Task: estimate the GW (G0W0@PBEsol) result for trigonal AlBN2 in P3m1 ((0001) biaxial strain, ε_∥ = -4.5%, ε_⊥ = 0).
Answer: calculated minimum direct band gap 6.036 eV

Q: What does LDA give for trigonal WMoS3Se in P3m1?
A: The calculated minimum direct band gap is 1.672 eV.